GGA-PBEsol gives Mg-doped wurtzite ZnO with Mg on 33.3% of cation sites ((0001) film, equibiaxial strain 0%, one SQS realization, cell contents Zn32Mg16O48) (remark: the same calculation in HSE06 missed its lab check) a calculated band gap (counting any defect levels) of 1.48 eV.
HSE predicts that Hf on C's site in C (Fd-3m) (net spin 1 μB at charge +1 and 0 μB at charge 0) has a (1+/0) CTL above the VBM of 0.51 eV and a (1+/0) CTL below the CBM of 4.79 eV.
HSE06-D3(BJ)//r2SCAN+rVV10 predicts that the reaction NH3(g) → NH2* + H* (dissociative adsorption; NH2 goes to the Ga atom and H to the N atom) at two bonded surface atoms (bare Ga and bare N) on pristine GaN(10-10) surface with −3.0% strain applied in the surface plane (lateral cell area of 1.24 nm²) (remark: not checked against measurements) has an adsorption energy before reaction, E(adsorbed) − E(separated) of -1.75 eV and an E_rxn (product vs. separated reactants) of -2.52 eV.
PBEsol + Boltzmann transport with electron-phonon scattering gives Nb (Im-3m) an electron-phonon resistivity ρ_e-ph at T = 295 K of 15.8 μΩ-cm and an electron mean free path λ at 295 K, from the ρλ product and the phonon-limited resistivity of 2.42 nm.